First-principles data

Within r²SCAN+rVV10, the Nb(110)/wz-Al0.67Sc0.33N(0001)/Nb(110) heterostructure under short-circuit conditions (8 cation planes thick, ordered alloy with zigzag chains of the rarer cation, bcc Nb strained to fit the film, abrupt single-domain model, at the interface that the polarization points away from) (remark: not checked against measurements; the electrode is strained by up to 5.1%) is found to have an interfacial Sc–Nb contact density (Sc in the film, Nb in the electrode) of 12.1 per nm², a minimum d(Sc–Nb) across the interface (film Sc, electrode Nb) of 2.88 angstrom and an average Sc–Nb contact length (Sc in the film, Nb in the electrode) of 3.13 angstrom.